Calculated properties

hybrid DFT (HSE06) run on Y2ScRhPd2Sn3 (Amm2, no. 38) finished: theoretical band gap = 0.00 eV
DFT (r2SCAN) run on Ca3AuZn3 intermetallic (C2/m, no. 12) finished: theoretical band gap = 0.00 eV
hybrid DFT (HSE06) run on Y5Si3N9 (Cmce, no. 64) finished: theoretical band gap = 3.02 eV
hybrid DFT (HSE06) run on zirconium titanium cobalt antimonide (ZrTiCo2Sb2) (Pm, no. 6) finished: theoretical band gap = 1.45 eV
hybrid DFT (HSE06) run on barium gallium tin arsenide (Ba2GaSnAs) (P21/m, no. 11) finished: theoretical band gap = 0.22 eV
hybrid DFT (HSE06) run on AgSn(SO4)2 (R-3, no. 148) finished: theoretical band gap = 1.11 eV
hybrid DFT (HSE06) run on PbCPH6Cl3 (Pm, no. 6) finished: theoretical band gap = 3.10 eV
hybrid DFT (HSE06) run on FrTaTeO6 (P312, no. 149) finished: theoretical band gap = 3.72 eV
hybrid DFT (HSE06) run on thallium mercury gold sulfide (TlHgAuS2) (P2/c, no. 13) finished: theoretical band gap = 0.97 eV
DFT (r2SCAN) run on copper zinc zirconium sulfide (Cu2ZnZrS4) (I-42m, no. 121) finished: theoretical band gap = 1.27 eV
hybrid DFT (HSE06) run on strontium plutonium oxide (SrPu4O12) (C2/m, no. 12) finished: theoretical band gap = 2.01 eV
hybrid DFT (HSE06) run on NaUBr6 (C2/c) finished: theoretical band gap = 2.98 eV